Computed values

| Compound | System | Theory | Remark | Result |
|---|---|---|---|---|
| a free-standing (011) film of 4 cation layers cut from monoclinic (P21/c) Hf0.5Zr0.5O2 | Hf and Zr in alternate planes, bare | HSE06 on r2SCAN+rVV10 geometries | not checked against measurements; the k-mesh can miss a band edge | E_vac − E_CBM(bulk) averaged over both faces 1.66 eV |
| unsupported (111) nanosheet comprising 5 cationic layers of orthorhombic Pca21-HfO2 | polar along c, each face carrying 3 H2O per 45 Å² surface cell | r2SCAN+rVV10 | not checked against measurements; sensitive to the arrangement of H; the k-mesh can miss a band edge | E_vac − E_CBM(bulk) at the positive polar face 0.54 eV; electron affinity E_vac − EC (bulk EC, surface with negative bound polarization charge) 2.64 eV |
| unsupported (001) nanosheet comprising 6 cationic layers of orthorhombic Pca21-ZrO2 | polar axis ∥ c, 1×2 cell (53 Å²), F⁻ added on the (+) face and O→F substitution on the (−) face, 1 each per cell | one-shot HSE06 on r2SCAN+rVV10 orbitals and geometries | not checked against measurements; the k-mesh can miss a band edge | E_vac − E_CBM(bulk) at the positive polar face 3.37 eV; electron affinity E_vac − EC (bulk EC, surface with negative bound polarization charge) 2.91 eV |
| free-standing TiO2 in the rutile structure (P42/mnm, (100) slab, thickness = 6 cation layers) | (2×2) cell, 3 HCl(ads)/54 Å² on each side | one-shot HSE06 on r2SCAN+rVV10 orbitals and geometries | not checked against measurements; sensitive to the arrangement of H; one-shot gaps come out too wide in this compound; the k-mesh can miss a band edge | bulk-based electron affinity of the surface with the higher vacuum level 5.02 eV; electron affinity χ of the lower-E_vac face, referenced to the bulk conduction band minimum 4.95 eV |